DFT results

Task: estimate the DD-r2SCAN result for C on O's site next to La on Hf's site in HfO2 (space group Pca21) (in its lowest form at each charge) (remark: the supercell may bias an open shell's anisotropy; not checked against measurements).
Answer: strain derivative of the formation energy in charge state 0 under tensile biaxial strain in the (001) plane -277 meV/% and strain coefficient of the formation energy for uniaxial stress along [100], tension positive, charge state q = 0 -145 meV/%